According to HSE06@PBE, Al8AsP3Sb4 [R3m] (+3% uniaxial strain along [11-20]) has a calculated band gap of 0.81 eV. According to PBE+D3(BJ), GaIn3Se4 [P3m1] (-0.5% uniaxial strain along [1-100]) has a volume of 28.1 Å³ per atom. According to PET-OMat-S (machine-learned potential), Ga2InPAs2 [P3m1] (+2% uniaxial strain along [11-20]) has an energy relative to the unstrained cell of 2.433 meV/atom and a uniaxial stress, positive in tension of 1.593 GPa. At the GGA-PBEsol level, a two-dimensional structure of LaLuTe6 (-0.75% biaxial strain in its plane) shows a calculated band gap of 0.00 eV. According to LDA, TaLaZn2N4 [I-4m2] (at 6 GPa) has a density of states within about 0.2 eV of the Fermi level of 0.022 states/eV per atom. At the GGA-PBEsol level, TlCa2Li [Fm-3m] shows a bulk modulus of 30 GPa. According to GGA-PBE, V3ZrSi8 [C222] has a density of states within about 0.4 eV of the Fermi level of 0.414 states/eV per atom. According to GGA-PBEsol, Hf2SiGeTe8 [Pmmm] has a density of states within about 0.4 eV of the Fermi level of 0.608 states/eV per atom. At the GGA-PBEsol level, BiMg [P-6m2] shows a density of states within about 0.2 eV of the Fermi level of 0.523 states/eV per atom and a mean Fermi velocity of 10.14 10⁵ m/s. According to PBE+D3(BJ), SbNbTe4 [P-6m2] (at 1 GPa) has a change in volume of -3.301 %. At the PET-OMat-S (machine-learned potential) level, Pb3Sn2Ge5 [I-4m2] shows a volume of 32.1 Å³ per atom. According to r²SCAN, In3Au2Pd [Cmmm] (-2% biaxial strain in the (100) plane) has a volume of 21.3 Å³ per atom.